Computed values

HSEsol predicts that a two-dimensional crystal of BiP2V3C6 (remark: doubtful: it includes the strain energy of another functional's geometry) has an enthalpy of mixing from the two-dimensional end members BiVC2 and PVC2 of the same structure type of -93.99 meV/atom.